First-principles data

1. Ti₂PdC in Cmcm: DFT (r2SCAN) interband ε_2 averaged over 800–2500 nm 34
2. ZrCuZn₂ in F-43m: DFT (r2SCAN) interband ε_2 averaged over 800–2500 nm 9.0